BiLi2TlCl6 (space group R-3, No. 148), under 2 GPa / LDA / calculated band gap 2.99 eV
LaAlOSe2 (space group P4/nmm) / HSE06 / calculated smallest direct gap 2.240 eV